Relaxed structures from a DFT study of N on O's site near the interface of amorphous HfO2 on amorphous In3GaZn2O8

They can include metastable forms and reference structures, such as a clean host or a free molecule. Learned potentials proposed many of the starting structures, and made any amorphous part.

A periodic cell (Ga20Hf80In60NO319Zn40, charge -1), relaxed in HSE06:
520
Lattice="11 11 0 -11 11 0 0 0 26.6804" pbc="T T T"
O 4.341 5.777 0.322
In 1.719 9.244 0.262
O 4.349 16.773 0.321
In 1.721 20.244 0.279
O -5.949 11.018 0.529
O 5.048 11.028 0.53
O -7.517 8.285 0.718
O 3.475 8.284 0.713
Ga 0.84 4.07 0.759
Ga 0.833 15.077 0.752
O -0.484 5.392 0.916
O -0.491 16.394 0.914
In -1.353 1.822 0.959
In -1.36 12.826 0.957
O 0.407 7.787 1.116
Zn -5.921 12.884 1.089
Zn 5.077 12.888 1.108
O 0.407 18.786 1.121
O -3.969 5.305 1.428
Zn -4.094 7.395 1.418
Zn 6.906 7.404 1.429
O -3.969 16.31 1.432
O -3.556 9.666 1.461
O 7.443 9.67 1.472
O -2.141 7.353 1.557
O -2.14 18.358 1.57
In -1.385 9.398 1.789
In -1.37 20.396 1.803
O 0.606 2.582 1.916
O 0.699 10.217 1.893
In 1.905 11.945 1.931
O 0.606 13.592 1.914
O 0.72 21.205 1.925
O 1.942 5.062 1.973
In -6.151 9.519 1.968
In 4.844 9.52 1.955
In -9.089 11.936 1.956
O 1.943 16.068 1.961
In 3.658 6.517 2.104
In 3.67 17.522 2.097
In -2.099 5.276 2.347
Zn -3.774 11.405 2.304
Zn 7.224 11.407 2.31
Ga 0.734 6.459 2.399
O -7.433 13.162 2.399
O 3.565 13.156 2.433
In -2.1 16.277 2.353
Ga 0.741 17.464 2.405
O -1.76 11.415 2.483
O 9.248 11.41 2.486
O -4.556 13.281 2.512
O 6.455 13.289 2.508
Zn -5.056 15.13 2.452
Zn 5.95 15.137 2.469
O -1.82 3.214 2.768
O -5.616 7.625 2.758
O 5.371 7.628 2.753
O -1.825 14.214 2.766
O 3.107 10.412 2.919
O -7.878 10.409 2.957
Zn 3.036 3.799 3.298
O 2.118 7.367 3.255
Zn 3.024 14.821 3.271
O 2.134 18.356 3.261
O 4.606 5.038 3.442
O 4.603 16.043 3.45
O -5.209 10.692 3.539
O 5.761 10.709 3.541
O -0.511 5.986 3.653
In 1.52 9.255 3.69
O -0.504 16.982 3.654
In 1.556 20.239 3.748
Zn 4.202 11.844 3.849
Zn -6.736 11.871 3.825
O -0.756 9.104 3.878
O -0.73 20.101 3.895
In 0.001 3.362 4.01
Zn -3.229 13.444 3.969
Zn 7.78 13.433 3.966
In 0.004 14.354 4.005
O -3.113 5.642 4.225
O -3.104 16.638 4.236
O 0.659 1.3 4.336
O 0.652 12.287 4.313
In -1.067 11.12 4.53
In 9.944 11.121 4.535
In -5.247 6.597 4.67
In 5.748 6.588 4.662
In -1.78 7.396 4.674
In -1.777 18.396 4.668
O 1.84 4.014 4.76
O 7.261 8.105 4.843
O 1.849 15.005 4.754
O -3.737 8.106 4.893
O -3 11.682 4.944
O 8 11.67 4.932
In 6.61 9.937 5.318
In -4.386 9.948 5.351
O -7.475 12.438 5.433
O 3.452 12.321 5.503
O -1.218 3.702 5.631
O -1.202 14.677 5.636
O 3.81 6.911 5.671
O 1.822 9.3 5.734
O -3.935 14.111 5.668
O 7.062 14.083 5.666
O 3.848 17.912 5.742
Ga -2.924 4.655 5.832
Ga -2.919 15.664 5.848
O 1.828 20.14 5.804
In 2.588 5.266 6.237
In 2.604 16.26 6.224
O -4.694 5.484 6.326
O -6.282 9.75 6.31
O 4.711 9.709 6.302
In 1.511 12.124 6.263
In -9.457 12.183 6.272
O -4.694 16.528 6.349
O -1.102 7.93 6.545
Ga 3.325 8.472 6.511
O -0.368 11.031 6.537
O 10.614 11.019 6.536
Ga -7.615 8.474 6.604
O -1.147 18.929 6.552
Zn 5.495 14.573 6.848
Ga 4.234 11.4 6.91
Ga -6.782 11.487 6.882
In -3.373 12.439 6.948
In 7.615 12.413 6.945
Zn -5.5 14.597 6.888
Zn 0.309 9.174 6.987
Zn 0.27 20.178 6.982
O -3.559 10.372 7.226
O 7.403 10.354 7.196
O -2.218 5.337 7.435
O -5.408 12.597 7.394
O 5.553 12.558 7.392
O -2.194 16.309 7.438
O 3.83 4.285 7.516
O 0.995 5.548 7.473
O 3.82 15.218 7.48
O 0.999 16.512 7.458
In -0.462 4.009 7.665
In -0.449 14.963 7.667
O 0.768 2.329 7.915
Ga -1.848 7.065 7.942
O 2.712 11.276 7.905
N -8.31 11.418 7.895
O 0.839 13.254 7.921
Ga -1.9 18.045 7.932
O -1.962 2.306 8.077
Zn -4.545 6.007 8.142
O -1.928 13.312 8.075
O 2.793 8.119 8.241
Zn -4.664 17.066 8.172
O -8.031 8.076 8.415
In -0.718 11.576 8.583
In 10.345 11.607 8.558
O -3.459 7.563 8.73
O 7.503 7.562 8.738
O 6.341 15.036 8.788
O -4.661 15.115 8.812
O 0.455 9.765 8.873
O 0.477 20.717 8.885
Zn 1.464 6.727 8.986
Zn 1.356 17.651 8.993
In -3.968 9.651 9.11
In 7.03 9.678 9.095
Zn -8.774 12.922 9.248
O -0.597 7.02 9.296
O -0.649 18.008 9.278
In -8.384 9.972 9.41
Zn -5.58 12.315 9.398
Zn 5.408 12.299 9.407
Zn 2.101 12.939 9.377
In 2.605 9.786 9.533
In 4.327 15.416 9.526
In 4.31 4.487 9.565
O -5.972 10.388 9.61
O 4.985 10.373 9.572
O -5.688 6.366 9.737
O 9.043 10.028 9.728
O 7.27 12.2 9.738
In -2.992 3.317 9.753
O -1.005 4.246 9.788
O 5.256 6.439 9.846
O -1.977 10.053 9.762
O -3.712 12.29 9.755
In -2.989 14.371 9.77
O -0.976 15.238 9.793
O 3.976 13.425 9.889
O -6.968 13.487 9.923
O 2.673 16.604 10.179
O 2.654 5.674 10.255
Ga -0.515 8.798 10.271
Ga -0.502 19.778 10.269
O -0.574 1.181 10.517
In -7.295 7.367 10.539
O -0.584 12.214 10.528
O 1.314 8.048 10.723
O 2.291 11.444 10.744
O 1.278 18.857 10.729
Ga -1.238 5.903 10.782
O -8.662 11.476 10.811
Ga -1.213 16.902 10.794
In -4.059 7.026 11.035
In 6.998 7.066 10.993
O 1.652 2.991 11.164
O -3.029 5.257 11.17
In 3.764 7.189 11.158
O -4.4 9.04 11.166
O 6.639 9.085 11.16
In 8.534 11.549 11.243
O 1.645 13.976 11.18
O -3.004 16.275 11.177
O -1.868 7.654 11.319
In -2.485 11.608 11.272
O -1.848 18.661 11.339
In -0.379 3.022 11.546
O -7.492 9.114 11.519
Ga 5.151 10.13 11.537
O 3.56 9.155 11.559
Ga -5.884 10.108 11.566
In -0.384 14.041 11.614
O -2.48 2.685 11.758
Zn 0.733 11.372 11.848
O -2.478 13.725 11.797
Zn -10.241 11.376 11.854
In -7.448 12.935 11.93
In 3.543 12.917 11.933
O 4.034 4.087 12.132
In 2.019 4.791 12.107
O -0.23 9.68 12.093
O 4.028 15.048 12.1
In 2.048 15.819 12.07
O -0.157 20.659 12.059
O -0.149 5.236 12.166
O -5.591 11.873 12.242
O 5.413 11.879 12.228
O -0.121 16.229 12.162
O -5.734 6.773 12.469
O 5.403 6.761 12.557
In 1.292 8.326 12.799
In 1.372 19.293 12.767
Zn -2.958 4.188 12.895
Zn -2.912 15.245 12.935
O -2.97 10.685 13.021
O 8.089 10.697 13.036
In -1.926 8.784 13.073
In -1.847 19.793 13.101
O -0.165 1.523 13.152
O 2.581 6.604 13.176
O -0.187 12.494 13.168
Ga 4.958 16.126 13.22
Ga 4.985 5.105 13.281
O 2.254 17.452 13.434
O -8.362 12.043 13.604
O 2.613 11.994 13.568
O -5.832 9.848 13.66
O 5.211 9.856 13.682
O -4.584 15.121 13.806
O 6.375 15.121 13.769
O -0.337 7.495 13.863
Zn -5.208 8.015 13.926
O 1.228 14.889 13.934
O -0.302 18.54 13.902
O 1.221 3.949 13.955
Zn 5.883 8.052 13.996
O -3.332 7.707 14.053
O 7.739 7.76 14.112
Hf -4.655 11.406 14.199
Hf 6.366 11.415 14.207
Zn 3.378 10.362 14.333
O -1.824 4.601 14.414
Hf -0.05 5.583 14.366
Zn -7.641 10.382 14.35
O -1.728 15.646 14.414
Hf 0.095 16.632 14.375
Hf 1.189 2.051 14.685
O -8.752 8.773 14.668
O 2.225 8.77 14.661
Zn -1.212 11.726 14.721
Zn 9.786 11.749 14.686
Hf 1.19 13.029 14.681
O 4.328 5.313 15.017
O 4.326 16.313 14.979
O -5.765 12.943 15.099
O 5.213 12.93 15.083
Hf 3.13 6.997 15.345
O 0.484 10.935 15.401
O -10.512 10.97 15.396
O -2.936 11.454 15.389
O 8.078 11.462 15.39
Hf 3.106 17.969 15.371
Zn -2.742 6.72 15.545
Zn -2.652 17.733 15.562
O -0.567 2.458 15.663
O -6.12 7.965 15.666
O 4.884 7.99 15.678
O -0.557 13.429 15.683
Hf 5.81 14.91 15.74
O 1.469 5.928 15.814
Hf -5.147 14.909 15.774
O 1.534 16.826 15.948
O -1.012 5.959 16.249
O -5.162 10.761 16.169
O 5.871 10.78 16.191
O -8.537 13.407 16.235
O 2.465 13.379 16.233
O -7.891 10.746 16.308
O 3.125 10.725 16.292
O -0.94 16.983 16.262
Hf -1.759 3.877 16.434
O -4.049 5.446 16.383
O -3.481 13.83 16.383
O 7.476 13.816 16.378
Hf -1.707 14.902 16.411
O -4.015 16.468 16.374
Hf 1.378 9.741 16.677
Hf -9.632 9.754 16.67
Hf -6.653 12.236 16.837
Hf 4.342 12.23 16.839
O -3.363 7.943 17.051
O 7.646 7.948 17.068
Hf -5.199 8.933 17.179
Hf 5.814 8.942 17.201
O 2.487 7.828 17.27
Hf -3.207 11.937 17.314
Hf 7.779 11.932 17.312
O -6.311 14.399 17.339
O 4.676 14.404 17.329
O 2.479 18.845 17.293
O -0.206 8.296 17.384
O -0.203 19.316 17.397
O 0.131 4.128 17.6
Hf 0.635 6.423 17.636
O 0.125 15.107 17.623
O -1.528 10.694 17.667
O 9.464 10.703 17.674
Hf 0.646 17.443 17.689
Hf 2.008 3.327 17.916
Hf 2.004 14.329 17.907
O -1.76 2.094 18.25
O -2.372 4.665 18.222
O -2.355 15.667 18.209
Hf -3.925 6.03 18.343
Hf -1.966 8.82 18.335
O -5.052 12.278 18.316
O 5.94 12.283 18.325
O -1.764 13.072 18.28
Hf -3.902 17.031 18.341
Hf -1.962 19.827 18.347
O -5.696 7.393 18.424
O 5.315 7.401 18.431
O -6.505 9.892 18.527
O 4.497 9.9 18.532
O -3.782 10.03 18.51
O 7.219 10.036 18.528
O -9.717 10.688 18.478
O 1.291 10.68 18.479
O 2.178 5.196 18.709
O -7.635 12.909 18.681
O 3.364 12.911 18.679
O 2.183 16.174 18.752
O 0.892 2.147 19.127
O 0.899 13.139 19.134
Hf -0.518 0.579 19.232
Hf -0.517 11.571 19.235
O -5.011 15.819 19.319
O 5.976 15.824 19.335
Hf -0.952 3.69 19.433
Hf -7.386 8.15 19.38
Hf 3.625 8.154 19.39
Hf -5.751 14.007 19.44
Hf 5.24 14.009 19.439
Hf -0.958 14.679 19.44
O -0.314 5.894 19.508
O -2.657 7.199 19.493
O -0.314 16.881 19.527
O -2.643 18.2 19.501
O 1.512 7.737 19.759
O 1.494 18.721 19.756
O -0.982 9.496 19.995
Hf -5.105 10.694 20.02
Hf 5.895 10.706 20.032
O -0.986 20.507 20.007
Hf -8.501 11.684 20.081
Hf 2.497 11.69 20.082
O -4.174 13.452 20.517
O 6.821 13.454 20.515
Hf 1.531 5.797 20.633
O -1.167 1.956 20.709
O -2.281 4.512 20.737
O 3.632 6.567 20.655
O -8.285 9.719 20.736
O 2.722 9.728 20.745
O -6.483 12.035 20.721
O 4.514 12.045 20.724
O -1.167 12.946 20.72
O -2.293 15.513 20.733
Hf 1.529 16.782 20.654
O 3.625 17.58 20.669
O -5.927 9.035 20.907
O 5.074 9.036 20.91
O 0.491 4.006 21.031
O -10.357 11.2 21.004
O 0.642 11.195 21.005
O 0.479 15 21.049
Hf -1.696 6.355 21.133
O -6.692 14.695 21.149
Hf -1.696 17.35 21.144
Hf 0.712 9.088 21.19
O 4.301 14.697 21.152
Hf 0.707 20.086 21.192
O -3.678 10.637 21.377
O 7.317 10.644 21.393
O -8.693 12.934 21.712
O 2.306 12.933 21.718
O 0.109 6.992 21.883
O 0.108 17.989 21.896
Hf -3.515 14.496 22.002
Hf 7.488 14.495 21.999
Hf 0.327 2.16 22.075
O -2.951 7.617 22.101
Hf 0.324 13.154 22.08
O -2.951 18.618 22.105
Hf 4.394 5.497 22.227
Hf 4.398 16.498 22.227
O -4.585 5.217 22.391
O -4.589 16.218 22.394
O 2.261 5.645 22.532
O 2.264 16.641 22.549
Hf -7.093 9.143 22.59
Hf 3.907 9.15 22.596
Hf -6.843 13.15 22.649
Hf 4.157 13.154 22.65
Hf -2.787 9.532 22.663
Hf 8.216 9.532 22.669
O 1.968 8.571 22.822
O -0.772 9.411 22.797
O 1.967 19.571 22.822
O -0.768 20.41 22.802
O -2.136 5.367 23.08
O -6.792 11.039 23.119
O 4.215 11.044 23.122
O -2.142 16.366 23.083
O -2.106 2.624 23.283
O -6.201 7.377 23.275
O 4.799 7.38 23.272
O -4.807 13.365 23.263
O 6.197 13.365 23.263
O -2.11 13.625 23.286
O 4.036 4.053 23.633
O 4.043 15.055 23.636
O 0.603 0.686 23.724
O 0.605 11.682 23.724
O 0.427 3.254 23.818
Hf -3.724 6.59 23.801
Hf 1.354 6.874 23.819
O 0.424 14.252 23.822
Hf -3.73 17.593 23.803
Hf 1.355 17.878 23.828
O -2.381 10.92 24.248
O -3.712 8.651 24.263
O 7.29 8.652 24.269
O 8.626 10.919 24.253
Hf -1.278 4.22 24.553
O -7.787 12.828 24.56
O 3.213 12.832 24.56
Hf -1.28 15.218 24.554
Hf -0.484 10.255 24.687
Hf -3.463 12.71 24.679
Hf 7.542 12.709 24.677
Hf -0.477 21.255 24.692
O -7.243 9.207 24.846
O 3.756 9.214 24.849
O -0.057 5.917 24.906
O -4.86 11.2 24.943
O 6.146 11.199 24.945
O -0.061 16.919 24.909
O -5.232 5.809 25
O 5.764 5.814 25.003
O 2.818 6.317 25.04
O 2.815 17.315 25.051
O 0.597 8.515 25.238
O 0.601 19.515 25.246
Hf 1.176 1.907 25.262
Hf -6.868 11.12 25.265
Hf 4.137 11.128 25.265
Hf 1.173 12.906 25.261
O -2.958 3.514 25.488
O -2.573 6.251 25.481
O -2.957 14.515 25.491
O -2.579 17.256 25.485
Hf 3.855 4.343 25.6
Hf -6.5 7.398 25.585
Hf 4.497 7.403 25.589
Hf 3.853 15.34 25.601
Hf -3.697 9.898 26.074
Hf 7.31 9.901 26.081
O -0.14 0.573 26.198
O -0.4 3.125 26.21
O -1.692 9.155 26.209
O -0.148 11.577 26.193
O -0.402 14.126 26.211
O -1.689 20.156 26.219
O 2.167 3.522 26.274
Zn -4.243 4.686 26.309
O 2.165 14.518 26.278
Zn -4.236 15.697 26.309
Hf -0.965 7.115 26.36
O -5.722 14.191 26.386
O 5.269 14.184 26.392
Hf -0.967 18.116 26.365
O -8.613 11.293 26.511
O 2.384 11.299 26.505
O -4.947 8.306 26.553
O 6.05 8.314 26.56
O -3.042 11.969 26.629
O 7.964 11.968 26.63
